Calculated properties

| Formula | Space group | Method | Result |
|---|---|---|---|
| MgPd₂Te | P4/mmm | r2SCAN | Fermi-level density of states g(EF) in the presence of SOC 0.31 per eV per atom |
| FeCo5Pt12 | Cmmm | r2SCAN | Fermi-level density of states g(EF) in the presence of SOC 0.59 per eV per atom; cohesion energy calculated with SO coupling 5.14 eV per atom |
| Hf2PtAg3 | P4mm | r2SCAN | Fermi-level density of states g(EF) in the presence of SOC 0.27 per eV per atom |
| As₂Sb₂Ti₃Zr | P3m1 | r2SCAN | Fermi-level density of states g(EF) in the presence of SOC 0.38 per eV per atom |
| IK₄O₆ | R3̄c | r2SCAN | Fermi-level density of states g(EF) in the presence of SOC 0.52 per eV per atom |
| AuPPt₄ | C2/c | r2SCAN | Fermi-level density of states g(EF) in the presence of SOC 0.44 per eV per atom |
| PtTi₂W | P4/mmm | r2SCAN | Fermi-level density of states g(EF) in the presence of SOC 0.68 per eV per atom; cohesion energy calculated with SO coupling 6.07 eV per atom |
| Ba3IrC4 | C2/m | r2SCAN | Fermi-level density of states g(EF) in the presence of SOC 0.36 per eV per atom |